Computed values

fluorinated bixbyite Y2O3(111), with 3.1 bridging F per nm², after adsorbing 1.0 HF per nm², 1.94 nm² cell
functional: r2SCAN+rVV10
remark: from a provisional projection
⟨ICOHP⟩ of F–Y bonds, added F bound to 3 Y: -2.22 eV
mean ICOBI per F–Y bond, added F with 3 Y neighbors: 0.24